crystal & space group & system & method & result \\
\hline
intermetallic Pt$_3$Pd & Cmmm & - & EAM (force field) & volume 14.9 Å³/atom \\
SnGe (tin germanide) & P3m1 & biaxial ε$_∥$ = +2.4%, (0001) plane & PET-OMat-S (machine-learned potential) & energy relative to the unstrained cell 10.25 meV/atom; mean in-plane stress, positive in tension 2.155 GPa \\